* Pb [Fm-3m], cleavage fracture on (100) planes, bulk interplanar distance at the cut d = 2.50 Å: r2SCAN dangling-bond density of the as-cut surface 32.1 per nm², elastic stiffness C′_33 (x′_3 along the plane normal) 52 GPa
* MoP [P-6m2], cleavage fracture on (11-20) planes, WC-type phase, cut through a 1.62 Å interlayer gap, Mo and P atoms in the outermost plane of each half: r2SCAN dangling-bond density of the as-cut surface 22.4 per nm², elastic stiffness C′_33 (x′_3 along the plane normal) 366 GPa